According to HSE06 (partly with r2SCAN force constants) + T-matrix and Boltzmann transport, Be on Si's site in 3C-SiC (F-43m) (charge -2, no free-carrier scattering, 1e20 defects/cm³, 300 K, relaxation-time approximation) (remark: the same calculation in r2SCAN missed its lab check on dopants that give free carriers; the defect's scattering is probably a little low; the change in the bonds probably reaches beyond the atoms calculated) has a frequency below which phonons contribute 50% of κL of 4.5 THz and a phonon mean free path (MFP) at which cumulative κ reaches 50% of the total of 840 nm.
At the HSE06 (partly with r2SCAN force constants) + T-matrix and Boltzmann transport level, substitutional Ba on the Al site in wurtzite aluminium nitride (No. 186) (q = -1, defect density 1×10²⁰ cm⁻³, RTA at 300 K, without phonon-carrier scattering) (remark: the same calculation in r2SCAN missed its lab check on dopants that give free carriers; the defect's scattering is probably a little low; from a small supercell, whose images affect the defect strongly) shows a frequency below which phonons contribute 50% of κL of 6.5 THz and a phonon mean free path (MFP) at which cumulative κ reaches 50% of the total of 49 nm.
According to HSE06 (partly with r2SCAN force constants) + T-matrix and Boltzmann transport, substitutional Ga on the Si site in zinc blende GeSi (ordered model, q = -1, n_def = 1×10²⁰ cm⁻³, T = 300 K, BTE-RTA without phonon-carrier scattering) (remark: the same calculation in r2SCAN missed its lab check on dopants that give free carriers; the real, disordered material conducts heat much less well) has a frequency below which phonons contribute 50% of κL of 1.7 THz and a phonon mean free path (MFP) at which cumulative κ reaches 50% of the total of 890 nm.
At the r2SCAN + T-matrix and Boltzmann transport level, substitutional Al on the Ga site in zinc blende gallium(III) arsenide (No. 216) (1e20 neutral defects per cm³ at 300 K, in the relaxation time approximation) (remark: this method missed its lab check) shows a frequency below which phonons contribute 50% of κL of 1.7 THz and a phonon mean free path (MFP) at which cumulative κ reaches 50% of the total of 220 nm.
According to r2SCAN + T-matrix and Boltzmann transport, Ga on Zn's site in wurtzite ZnO (P63mc) (charge +1, no free-carrier scattering, 1e20 defects/cm³, 300 K, relaxation-time approximation) (remark: this method missed its lab check on dopants that give free carriers; the defect's scattering is probably a little low) has a frequency below which phonons contribute 50% of κL of 2.2 THz and a phonon mean free path (MFP) at which cumulative κ reaches 50% of the total of 110 nm.
According to HSE06 (partly with r2SCAN force constants) + T-matrix and Boltzmann transport, substitutional Si on the Hf site in monoclinic hafnium dioxide (q = -2, defect density 1×10²⁰ cm⁻³, RTA at 300 K, without phonon-carrier scattering) (remark: the same calculation in r2SCAN missed its lab check on dopants that give free carriers; the defect's scattering is probably a little low; the host's anharmonic force constants fit less well than usual) has a frequency below which phonons contribute 50% of κL of 2.1 THz and a phonon mean free path (MFP) at which cumulative κ reaches 50% of the total of 37 nm.
According to HSE06 (partly with r2SCAN force constants) + T-matrix and Boltzmann transport, F on C's site in C (Fd-3m) (charge +2, 1 unpaired electron, no free-carrier scattering, 1e20 defects/cm³, 300 K, relaxation-time approximation) (remark: the same calculation in r2SCAN missed its lab check on dopants that give free carriers; leaves out scattering by the defect's spin or reorientation; from a small supercell, whose images affect the defect strongly) has a frequency below which phonons contribute 50% of κL of 4.8 THz and a phonon mean free path (MFP) at which cumulative κ reaches 50% of the total of 2300 nm.
At the HSE06 (partly with r2SCAN force constants) + T-matrix and Boltzmann transport level, a C interstitial defect in corundum (aluminium oxide) (q = +4, defect density 1×10²⁰ cm⁻³, RTA at 300 K, without phonon-carrier scattering) (remark: the same calculation in r2SCAN missed its lab check on dopants that give free carriers; the defect's scattering is probably a little low) shows a frequency below which phonons contribute 50% of κL of 3.9 THz and a phonon mean free path (MFP) at which cumulative κ reaches 50% of the total of 75 nm.